Simulation summary

## initially clean Al(110) with 2.2 Br atoms added per nm², recoil ejection of AlBr from the surface, kick along the outward normal to the group AlBr as a whole, which has 7 Al-Al bonds to the surface and whose Al lies 2.31 Å below the highest atom, 0.90 nm² cell at 0 K, one trajectory after a recoil of 2.786 eV
r2SCAN molecular dynamics results
change in AlBr height from 0 to 23.44 fs: 0.51 Å
change in AlBr height from 0 to 50.71 fs: 1.04 Å
change in AlBr height from 0 to 81.88 fs: 1.54 Å
change in AlBr height from 0 to 120.84 fs: 2.04 Å
change in AlBr height from 0 to 167.59 fs: 2.51 Å
change in AlBr height from 0 to 233.82 fs: 3.02 Å